[PBEsol] Al4Ca (I4/mmm), randomly placed Ca atoms on Al sites, 6.0 per 100 lattice sites, or 8% of the Al sites (remark: the lattice partly rebuilt itself on relaxing): shortest Ca–Ca distance = 2.90 Å, minimum Ca–Al nearest-neighbor distance = 2.82 Å, shortest Al–Al distance = 2.51 Å